DFT results

monoclinic ZrO2 (space group #14), silver on the zirconium site (Ag_Zr), charge 0, spin 1/2, about C1 symmetry, nucleus: Zr with 7 O at 2.08 to 2.18 Å, 2.08 Å from the atom with the most spin
functional: r2SCAN on HSE06 geometries
remark: a lower, rearranged state exists
quadrupole coupling eQVzz/h of ⁹¹Zr: -40.7 MHz
net spin on the atom (in its Voronoi cell): -0.019 electrons